{"compound": "ScBiSb2Te6", "system": "free-standing 2D crystal, isotropic in-plane strain of +1.5%", "method": "DFT-r2SCAN", "remark": "doubtful", "ionization energy [eV]": 5.04}
{"compound": "Ba3SnO4", "system": "sheet", "method": "SCAN", "remark": "doubtful", "ionization energy [eV]": 3.21}
{"compound": "SnGeSeTe", "system": "free-standing 2D crystal, uniaxial Δa/a_0 = +3%, with a the shortest lattice vector", "method": "HSE06@PBE", "remark": "doubtful", "ionization energy [eV]": 4.98}
{"compound": "W2MoS5Se", "system": "sheet, +1% uniaxial strain along a shortest lattice vector, other dimensions held", "method": "DFT-PBE", "remark": "doubtful", "ionization energy [eV]": 5.81}
{"compound": "MgP2SnS6", "system": "free-standing 2D crystal, isotropic in-plane strain of +0.8%", "method": "DFT-r2SCAN", "ionization energy [eV]": 5.95}
{"compound": "GeSb2STe3", "system": "free-standing 2D crystal, uniaxial Δa/a_0 = +1.6%, with a the shortest lattice vector", "method": "DFT-r2SCAN", "remark": "doubtful", "ionization energy [eV]": 4.54}
{"compound": "SbGaSe2Te", "system": "free-standing 2D crystal", "method": "PW91", "remark": "doubtful", "ionization energy [eV]": 4.58}
{"compound": "PtS2 (platinum disulphide)", "system": "free-standing 2D crystal, isotropic in-plane strain of +2%", "method": "DFT-HSE06", "ionization energy [eV]": 6.98}
{"compound": "CdI2 (cadmium diiodide)", "system": "free-standing 2D crystal, isotropic in-plane strain of +1%", "method": "vdW-DF2", "ionization energy [eV]": 6.76}
{"compound": "W2TeSe3", "system": "free-standing 2D crystal", "method": "DFT-PBE", "remark": "doubtful", "ionization energy [eV]": 5.18}
{"compound": "Bi2SeTe2", "system": "free-standing 2D crystal, in-plane uniaxial ε = +1%, ⊥ shortest lattice translation", "method": "DFT-r2SCAN", "remark": "doubtful", "ionization energy [eV]": 6.20}
{"compound": "InGaS2", "system": "free-standing 2D crystal, isotropic in-plane strain of -2%", "method": "HSEsol", "remark": "doubtful", "ionization energy [eV]": 6.91}
{"compound": "Bi3GaTe6", "system": "free-standing 2D crystal, lattice parameters set to Bi3SbTe6 values", "method": "DFT-PBEsol", "ionization energy [eV]": 5.34}
{"compound": "InSb3Se6", "system": "sheet", "method": "DFT-PBEsol", "remark": "doubtful", "ionization energy [eV]": 5.24}
{"compound": "Sn2SSe", "system": "sheet", "method": "DFT-PBEsol", "ionization energy [eV]": 4.31}
{"compound": "MoS2 (molybdenum(IV) sulfide)", "system": "free-standing 2D crystal, isotropic in-plane strain of -2.4%", "method": "DFT-PBE", "ionization energy [eV]": 5.87}
{"compound": "InI (indium monoiodide)", "system": "free-standing 2D crystal", "method": "DFT-PBEsol", "ionization energy [eV]": 4.71}
{"compound": "WSTe", "system": "free-standing 2D crystal", "method": "HSE06@PBE", "remark": "doubtful", "ionization energy [eV]": 5.99}
{"compound": "HfSnS2Se2", "system": "free-standing 2D crystal, in-plane uniaxial ε = -1%, ⊥ shortest lattice translation", "method": "MS2", "remark": "doubtful", "ionization energy [eV]": 6.27}
{"compound": "InSbSe3", "system": "free-standing 2D crystal", "method": "HSE06@PBE", "remark": "doubtful", "ionization energy [eV]": 5.48}
{"compound": "SnS2 (stannic sulfide)", "system": "free-standing 2D crystal", "method": "rSCAN", "ionization energy [eV]": 7.19}
{"compound": "Sn5S9Se", "system": "free-standing 2D crystal, isotropic in-plane strain of +2%", "method": "DFT-r2SCAN", "remark": "doubtful", "ionization energy [eV]": 6.85}
{"compound": "ZrSSe", "system": "free-standing 2D crystal", "method": "DFT-PBEsol", "remark": "doubtful", "ionization energy [eV]": 5.81}
{"compound": "TlGaSSe", "system": "free-standing 2D crystal", "method": "DFT-PBEsol", "remark": "doubtful", "ionization energy [eV]": 6.69}
{"compound": "CrI3 (chromic iodide)", "system": "free-standing 2D crystal, isotropic in-plane strain of +3%", "method": "DFT-PBE", "ionization energy [eV]": 5.58}
{"compound": "SnSe (tin(II) selenide)", "system": "free-standing 2D crystal, isotropic in-plane strain of +1%", "method": "HSE06@PBE", "ionization energy [eV]": 4.46}
{"compound": "SnBiSbTe4", "system": "free-standing 2D crystal, +3% in-plane uniaxial strain perpendicular to the shortest lattice vector, other dimensions fixed", "method": "LAK", "remark": "doubtful", "ionization energy [eV]": 5.07}
{"compound": "MoSeTe", "system": "free-standing 2D crystal", "method": "DFT-r2SCAN", "ionization energy [eV]": 5.20}
{"compound": "WTe2 (tungsten(IV) telluride)", "system": "free-standing 2D crystal, in-plane uniaxial ε = -1.6%, ⊥ shortest lattice translation", "method": "r²SCAN+rVV10", "ionization energy [eV]": 4.85}
{"compound": "VSeTe", "system": "free-standing 2D crystal", "method": "DFT-PBE", "remark": "doubtful", "ionization energy [eV]": 4.86}
{"compound": "WS2 (tungsten(IV) sulfide)", "system": "free-standing 2D crystal", "method": "RPBE", "ionization energy [eV]": 5.60}
{"compound": "ZrSe3 (zirconium triselenide)", "system": "free-standing 2D crystal", "method": "optB86b-vdW", "ionization energy [eV]": 5.40}